Computed values

amorphous InGaZnO4 (cooled at 3 K/ps), O atom (bonded to 3 In and 1 Zn; 2.98 Å from the defect) at an O vacancy holding one H (charge -1; as H on metal; the missing O was bonded to 3 In; nearest metals In at 1.9 Å, In at 1.9 Å, In at 2.0 Å, Zn at 2.9 Å and Ga at 3.5 Å) | r2SCAN (remark: such values missed their lab check; a learned potential made the glass; metals trap two of the electrons, and in HSE06 such forms are almost never as stable as charge +1; includes a lasting rearrangement of the glass) | ¹⁷O quadrupole coupling C_Q (eQV_zz/h) -3.43 MHz | EFG asymmetry parameter η 0.52